Computed values

Compound & Symmetry & System & Theory & Remark & γ$_{surf}$ [J/m^2] \\
\hline
CaTi2WO8 & C2/m & (110) surface, 14.1 Å film & DFT-r2SCAN & - & 1.04 \\
(100) tetragonal Cs$_2$IrClBr$_5$ surface & No. 107 & 14.7-Å-thick slab & MACE-MPA-0 (machine-learned potential) & - & 0.08 \\
(11$\bar{2}$0) rhombohedral Sc$_4$NiCu$_2$Ga surface & No. 166 & 11.4-Å-thick slab & DFT-HSE06 & doubtful: it includes the strain energy of another functional's geometry & 1.36 \\
Cu2V2O7 & Fdd2 & (010) surface, 10.2 Å film & DFT-PBEsol & not the ground state & 0.41 \\
(11$\bar{2}$0) hexagonal BaCdOS surface & No. 186 & 8.3-Å-thick slab & HISS & doubtful: it includes the strain energy of another functional's geometry & 0.57 \\
(100) tetragonal LaRuCoB$_2$ surface & No. 119 & 11.3-Å-thick slab & HISS+SOC & doubtful: it includes the strain energy of another functional's geometry & 2.43 \\
LiCdInSe3 & Cm & (010) surface, 6.3 Å film & DFT-r2SCAN & - & 0.43 \\
Nb3CN2 & P-62m & (10-10) surface, 8.9 Å film & N12 & doubtful: it includes the strain energy of another functional's geometry & 2.78 \\
(11$\bar{2}$0) trigonal Pd$_2$Ni$_2$AgIn$_5$ surface & No. 156 & 8.8-Å-thick slab & MACE-MPA-0 (machine-learned potential) & - & 0.78 \\
(100) tetragonal Pt$_2$CuGa surface & No. 139 & 7.9-Å-thick slab & DFT-PBEsol & - & 1.94 \\
(110) tetragonal AgSn$_4$Se$_5$ surface & No. 87 & 6.5-Å-thick slab & PET-OMAD-S (machine-learned potential) & - & 0.35 \\
(11$\bar{2}$0) rhombohedral HgZn$_4$Se$_2$Te$_3$ surface & No. 160 & 4.2-Å-thick slab & DFT-r2SCAN & - & 0.19 \\
(001) monoclinic CaV$_2$O$_6$ surface & No. 15 & 11.1-Å-thick slab & DFT-HSE06 & - & 0.57 \\
(001) orthorhombic MgZrN$_2$ surface & No. 62 & 11.1-Å-thick slab & DFT-r2SCAN & - & 1.57 \\
(101) tetragonal WNi$_3$Zn$_2$ surface & No. 123 & 7.7-Å-thick slab & DFT-PBEsol & - & 2.48 \\
HfTi2Al2 & P4/mbm & (100) surface, 7.4 Å film & MACE-MPA-0 (machine-learned potential) & - & 1.83 \\
(100) orthorhombic SrMg$_4$Ga$_2$ surface & No. 65 & 11.3-Å-thick slab & DFT-r2SCAN & - & 0.92 \\
(110) orthorhombic CsFe$_2$Se$_3$ surface & No. 63 & 7.4-Å-thick slab & SevenNet-l3i5 (machine-learned potential) & - & 0.05 \\
(10$\bar{1}$0) trigonal Ta$_4$W$_5$ surface & No. 164 & 15.7-Å-thick slab & EAM (force field) & - & 2.69 \\
BaRu2BP & I4mm & (100) surface, 8.0 Å film & TM & doubtful: it includes the strain energy of another functional's geometry & 1.91 \\
(101) tetragonal CoGe$_2$ surface & No. 140 & 7.5-Å-thick slab & BLYP & doubtful: it includes the strain energy of another functional's geometry & 0.32 \\
(010) orthorhombic Ce$_2$Ni$_2$Sn surface & No. 71 & 8.6-Å-thick slab & PET-OMat-S (machine-learned potential) & - & 1.02 \\
CaRu2O6 & P-31m & (11-20) surface, 7.8 Å film & DFT-HSE06 & doubtful: it includes the strain energy of another functional's geometry & 0.44 \\
(101) tetragonal Pd$_5$Ag surface & No. 123 & 10.7-Å-thick slab & DFT-PBEsol & - & 1.77 \\